amorphous oxide with a metal composition of In:Ga:Zn = 5:1:6, In atom (bonded to 5 O; 2.68 Å from the defect) at interstitial H (charge -1; as a hydroxyl; nearest metals In at 2.7 Å, Zn at 2.7 Å, Ga at 2.8 Å, Zn at 2.8 Å and Zn at 3.3 Å) by LAK on r²SCAN geometries (remark: such values missed their lab check, which had only other elements; a learned potential made the glass; it may ionize in a larger cell; metals trap two of the electrons, and in HSE06 such forms are almost never as stable as charge +1) -> ¹¹⁵In quadrupolar coupling constant C_Q 106 MHz
amorphous In-Zn mixed oxide with a molar In-to-Zn ratio of 1:5, O atom (bonded to 4 Zn at 1.95 to 2.11 Å), sample 5, generated by quenching, no defect introduced by r2SCAN (remark: such values missed their lab check; a learned potential made the glass) -> oxygen-17 quadrupolar coupling C_Q 3.42 MHz, η (EFG) 0.89
hydroxylated α-Al2O3(0001), with 15.3 bridging OH per nm², band of the wag of SiH2 bonded to Cl and O (mixed with the scissor of SiH2 bonded to Cl and O; one mode per cell) at the reacting site after the step O-H* + SiH2Cl2 → O-SiH2Cl* + HCl, 1.4 nm² cell by r²SCAN+rVV10 (remark: the product may have lower forms) -> weight of the assigned motion in the band 45 %
the product complex of the gas-phase ligand exchange TaH2I3 + AlH3 → TaH3I2 + AlH2I, singlet by PW6B95-D3(BJ)//ωB97X-D3(BJ) (remark: not checked against measurements) -> H$_{rel}$ (298 K, separated reactants as zero) -169.5 kJ mol⁻¹
(101) face of alpha-cristobalite (SiO$_2$) bearing 4.9 fluorine atoms per square nanometer, N atom (in C6H18N3Zr; bonded to 2 C and Zr, and to Si of the surface) of reacted Zr(NMe2)4 (split into C6H18FN3Zr (with F from the slab, on O and Si) and C2H6N (on Si)), at a coverage of 0.61/nm² by PBEsol ΔSCF on r²SCAN+rVV10 geometries (remark: its lab check passed, but had no case like this; other products may be lower) -> N 1s core-level binding energy (CLBE, from the surface's pre-adsorption vacuum level, aligned to one measured peak) 405.25 eV
amorphous In-Ga-Zn oxide (In:Ga:Zn = 3:2:1), O atom (neighbours Ga at 1.81 Å (which has 4 O), Zn at 2.00 Å (4 O), In at 2.08 Å (5 O); 2.46 Å from the defect) at an O vacancy (charge +2; the missing O was bonded to 1 In, 1 Ga and 1 Zn; nearest metals In at 2.2 Å, Ga at 2.5 Å, Zn at 2.7 Å, Zn at 2.7 Å and In at 3.5 Å), 1 eV broadening, energy scale calibrated to ZnO's measured peak by r²SCAN with a full core hole (remark: not checked against measurements; a learned potential made the glass) -> O K-edge absorption intensity at the top of peak 1 of 3 (as a cross section) 0.81 Mb, O K-edge XANES peak height (absolute cross section, 2nd of 3 peaks) 0.72 Mb, peak absorption cross section σ$_{peak}$ at the oxygen K edge (3rd peak out of 3) 0.39 Mb
reaction Co(iPr-dad)2* → Co(iPr-dad)* + iPr-dad* on Si-terminated CoSi2(111) precovered with 5.4 Cl per nm², 1.49 nm² cell, iPr-dad: 1,4-diisopropyl-1,4-diazabutadiene by harmonic transition-state theory on r²SCAN+rVV10//rev-vdW-DF2 (remark: the same calculation in rev-vdW-DF2 missed its lab check on clean surfaces' barriers; DFT didn't follow the whole path; may be too fast, as any rise to the separated fragments isn't counted) -> base-10 logarithm of the forward reaction rate constant in s⁻¹ at 200 °C -0.6, base-10 logarithm of the forward reaction rate constant in s⁻¹ at 300 °C 1.9, base-10 logarithm of the forward reaction rate constant in s⁻¹ at 400 °C 3.6, log10 γ (reaction probability per gas-phase collision with the surface, no blocking by the layer, 300 °C) -7.8
F diffusion toward the bulk at the Cu(100) surface, the most weakly bound atom of an adsorbed layer of 10.2 F atoms/nm² (6 per cell), with the others left on the surface, from its most stable site on the surface to that 2.15 to 4.3 Å deep by rev-vdW-DF2 + harmonic transition-state theory (remark: not checked against measurements; a lower route may have been missed; rough, as the saddle is mainly a motion of other atoms; the saddle leads to a state with another adatom moved) -> base-10 logarithm of the rate constant in s⁻¹ at 200 °C -15.1, base-10 logarithm of the rate constant in s⁻¹ at 300 °C -10.4, base-10 logarithm of the rate constant in s⁻¹ at 400 °C -7.0
reaction MoCp(CO)(NO)* → MoCp(NO)* + CO* on Mo(111) by harmonic transition-state theory on r²SCAN+rVV10//rev-vdW-DF2 (remark: the same calculation in rev-vdW-DF2 missed its lab check on barriers; further bonds break past the saddle) -> log₁₀(k_−1/s⁻¹), reverse step, per site with θ = 1 for each reacting adsorbate, T = 300 °C 12.7
wurtzite AlN alloyed with In and Gd at 16.7% and 16.7% of the cation sites, respectively, fully relaxed, one Al$_{32}$In$_8$Gd$_8$N$_{48}$ SQS, uniform switching through the layered hexagonal (P6_3/mmc) structure by r²SCAN+rVV10 (remark: not checked against measurements) -> polarization reversal barrier 283.3 meV per formula unit, E$_{reversed}$ − E$_{initial}$ (dopants fixed in place) 0.1 meV per formula unit, spontaneous polarisation along c, taken as half the switched charge 117.4 μC/cm²
amorphous In-Zn mixed oxide with a molar In-to-Zn ratio of 5:1, In atom (bonded to 6 O; 2.58 Å from the defect) at interstitial H (charge -1; as a hydroxyl; nearest metals Zn at 2.4 Å, In at 2.6 Å, In at 2.9 Å, In at 3.0 Å and In at 3.0 Å) by r2SCAN (remark: not checked against measurements; a learned potential made the glass; the structure isn't a minimum in HSE06; it may ionize in a larger cell; metals trap two of the electrons, and in HSE06 such forms are almost never as stable as charge +1; includes a lasting rearrangement of the glass; without the cell's charged background, about 0.2 eV higher per unit of positive charge; with the core hole its sign may differ) -> In 1s BE shift (initial state only) vs. mean In BE of the defect-free film -0.65 eV, In 1s binding energy shift without final-state effects, relative to the same atom in the absence of the defect 0.03 eV
interstitial Ni in amorphous ZrSiO$_4$, defect charge 0, ensemble average over cells by HSE06 on r²SCAN geometries (remark: not checked against measurements; a learned potential made the glass; an electronic state is unsure) -> overall barrier to travel 10 Å from the most stable position 1.88 eV